First-principles data

Al on Si's site with added H near the interface of nitrided SiO2 on the polar faces of 4H-SiC, 5.8 Å inside 4H-SiC at interface 1 with nitrided SiO2 (Si face, (0001)); r2SCAN meta-GGA (remark: one site in one model; shallow levels aren't counted); thermodynamically stable charge state with E_F at the 4H-SiC valence band maximum 0.00 e; stable charge state for E_F at the 4H-SiC conduction band minimum -2 e